First-principles data

| Compound | Symmetry | Case | Method | D(E) averaged from about 0.4 eV below to about 0.4 eV above E<sub>F</sub> [states/eV per atom] |
|---|---|---|---|---|
| Sc8Ge4TeSe3 | R-3m | on the lattice of Sc8Si4TeSe3 | AM05 | 0.271 |